First-principles data

crystal  symmetry  case  theory  remark  maximum spin magnetic moment on a single atom [μB]  strain energy [meV/atom]  average in-plane stress (σ_xx + σ_yy)/2 (tensile > 0) [GPa]
monoclinic AgMnO2  C2/m  +2% biaxial strain in the (100) plane  DFT-HSE06  not the ground state  3.549  7.244  4.642